A Ba-on-Ca antisite defect (Ba_Ca) in Ba2CaBi2 (Cmc2_1) (growth conditions giving the lowest defect formation energy) was studied in r²SCAN+rVV10 with HSE06 band edges, where its charge-state 0 formation energy (EF at the VB maximum) equals 0.67 eV.
Within r²SCAN with HSE06 band edges, Cu on Li's site in beta-Li3PO4 (Pmn21) (site 2a at 0 0.16 0, in the growth that favours it most) (remark: further charges may be stable) is found to have a charge-state +2 formation energy (EF at the VB maximum) of -2.27 eV, a charge-state +1 formation energy (EF at the VB maximum) of -2.13 eV, a charge-state 0 formation energy (EF at the VB maximum) of 0.45 eV, a charge-state -1 formation energy (EF at the VB maximum) of 7.84 eV and a charge-state -2 formation energy (EF at the VB maximum) of 15.08 eV.